DFT results

| Formula | Symmetry | Theory | Remark | Mixing energy relative to PdTe and PtTe in the P63/mmc structure [meV per atom] |
|---|---|---|---|---|
| monoclinic PdPt₃Te₄ | C2/m, #12 | DFT-LDA | doubtful: it includes the strain energy of another functional's geometry | -2.725 |